[DFT-r2SCAN] AgCu [Cmmm], (001) surface, 12.4 Å film: near-Fermi-level density of states (DOS, window half-width ≈ 0.2 eV) = 0.306 states/eV per atom
[DFT-r2SCAN] Hf2RuSi2 (010) [C2/m], 4.0 Å film: near-Fermi-level density of states (DOS, window half-width ≈ 0.2 eV) = 0.706 states/eV per atom
[vdW-DF-C09] ruthenia (001) [C2/m], 10.8 Å film: near-Fermi-level density of states (DOS, window half-width ≈ 0.2 eV) = 0.624 states/eV per atom
[SCAN+rVV10] Pt2Cu [P63/mmc]: near-Fermi-level density of states (DOS, window half-width ≈ 0.2 eV) = 0.847 states/eV per atom